MgZnGa(1 1 0) slab (No. 12), 11.1 Å thick; SG4 (remark: doubtful: it includes the strain energy of another functional's geometry); surface energy γ 1.10 J m⁻²
Sc3Ru2Ir(10-10) slab (No. 164), 7.8 Å thick; r²SCAN+SOC (remark: doubtful: it includes the strain energy of another functional's geometry); surface energy γ 2.31 J m⁻²
Zr2NbRh (P4/mmm), (110) surface, 4.7 Å film; r²SCAN; surface energy γ 1.72 J m⁻²
ordered K0.8Na0.2At(11-20) slab (No. 166), 7.5 Å thick; PBEsol; surface energy γ 0.19 J m⁻²
ordered Hf0.5Ti0.5Si0.5Ge0.5(0 1 0) slab (No. 11), 7.4 Å thick; MACE-MPA-0 (machine-learned potential); surface energy γ 1.68 J m⁻²
Ca2Au3Al4Si2(1 1 0) slab (No. 65), 12.2 Å thick; vdW-DF-cx (remark: doubtful: it includes the strain energy of another functional's geometry); surface energy γ 1.32 J m⁻²
CuMnBiSe3(0 0 1) slab (No. 11), 16.5 Å thick; HSE06 (remark: not the ground state); surface energy γ 0.43 J m⁻²
La3In2Ge (P-3m1), (10-10) surface, 18.6 Å film; PET-MAD-S 1.6 (machine-learned potential); surface energy γ 0.88 J m⁻²